DFT results

Compound; Space group; Method; Net moment [μB/atom]
HfNb₂O₇; C2/c, #15; HSE06; 0.00